DFT results

Calculations on Ti substituting for Sc in LiSc2Pt (Fm-3m) (1 in 16) with r2SCAN yield a DOS within ~0.4 eV of E_F of 0.598 states/eV per atom.
Calculations on TaPb2SiGe4 (P-42m) with PBEsol (remark: doubtful) yield a DOS within ~0.4 eV of E_F of 0.467 states/eV per atom.
With LDA, we obtain for Si_Sb (5-fold site) in CuZr2Sb3 (P-4m2) (8.33% Si doping) a DOS within ~0.4 eV of E_F of 0.559 states/eV per atom.
Calculations on neutral Va_Zn (next to 2 Ti, 2 V and 8 Zn) in TiVZn6 (P4/mmm) (calculated in a cell of 32 atoms) with PBE (remark: doubtful) yield a DOS within ~0.4 eV of E_F of 0.652 states/eV per atom, a DOS spin polarization near E_F of 0.55 %, a total spin moment per cell of 1.573 μ_B and a maximum local spin moment of 1.420 μ_B.
Calculations on Pt substituting for Ni in Fe3Co2Ni (P4/mmm) (25% Pt) with r2SCAN yield a DOS within ~0.4 eV of E_F of 0.579 states/eV per atom, a DOS spin polarization near E_F of -56.36 %, a total spin moment per cell of 52.86 μ_B and a maximum local spin moment of 3.128 μ_B.
Calculations on neutral Va_Mo in TiMoC2 (R-3m) (calculated in a cell of 28 atoms) with RPBE yield a DOS within ~0.4 eV of E_F of 0.339 states/eV per atom.
With vdW-DF-cx, we obtain for pyrite-type palladium diselenide a DOS within ~0.4 eV of E_F of 0.568 states/eV per atom.
With rev-vdW-DF2, we obtain for MgAlB4 (Immm) a DOS within ~0.4 eV of E_F of 0.135 states/eV per atom.
Calculations on TiNbC2 (R-3m) with LDA yield a DOS within ~0.4 eV of E_F of 0.322 states/eV per atom.
With r2SCAN, we obtain for Mo substituting for Nb in SbNbS4 (P-6m2) (1 in 4) a DOS within ~0.4 eV of E_F of 0.449 states/eV per atom.
Calculations on neutral B_i in MgAl2 (Cmmm) (calculated in a cell of 36 atoms) with r2SCAN yield a DOS within ~0.4 eV of E_F of 0.362 states/eV per atom.
With r2SCAN, we obtain for PtNiSi2 (Pmn2_1) a DOS within ~0.4 eV of E_F of 0.265 states/eV per atom.
With LDA, we obtain for neutral B_P (4-fold site) in InBP2 (R3m) (calculated in a cell of 28 atoms) a DOS within ~0.4 eV of E_F of 0.156 states/eV per atom.
Calculations on Mo_Hf in HfTiN2 (P4/mmm) (substituted fraction x = 1/8) with PBEsol yield a DOS within ~0.4 eV of E_F of 0.385 states/eV per atom.
Calculations on CoNi2Sn2S2 (C2/m) with r2SCAN yield a DOS within ~0.4 eV of E_F of 0.367 states/eV per atom, a DOS spin polarization near E_F of -18.22 % and a maximum local spin moment of 1.107 μ_B.
Calculations on Ta2B (I4/mcm) with optB88-vdW yield a DOS within ~0.4 eV of E_F of 0.452 states/eV per atom.
Calculations on W_Ta in Ta (tantalum metal) (Im-3m) (substituted fraction x = 1/32) with r2SCAN+rVV10 yield a DOS within ~0.4 eV of E_F of 1.185 states/eV per atom.
With PBE, we obtain for CaMnCoP2 (I-4m2) a DOS within ~0.4 eV of E_F of 0.519 states/eV per atom.
With PBEsol, we obtain for neutral Nb_W (next to 4 Nb and 4 W) in NbW4 (I4/mmm) (calculated in a cell of 25 atoms) a DOS within ~0.4 eV of E_F of 0.429 states/eV per atom.
With rVV10, we obtain for neutral Ta_i in Hf3TaSe7Te (P3m1) (calculated in a cell of 36 atoms) a DOS within ~0.4 eV of E_F of 0.419 states/eV per atom.
With SCAN, we obtain for InS (indium monosulfide) (Fm-3m) a DOS within ~0.4 eV of E_F of 0.425 states/eV per atom.
With LAK, we obtain for a neutral Se vacancy (next to 3 Hf) in WHfS2Se2 (P3m1) (24-atom cell) a DOS within ~0.4 eV of E_F of 0.223 states/eV per atom.
Calculations on neutral W_Hf in HfTiW4 (F-43m) (calculated in a cell of 24 atoms) with r2SCAN yield a DOS within ~0.4 eV of E_F of 0.467 states/eV per atom.
With RPBE, we obtain for NaLiSc2Te4 (P4/mmm) a DOS within ~0.4 eV of E_F of 0.223 states/eV per atom.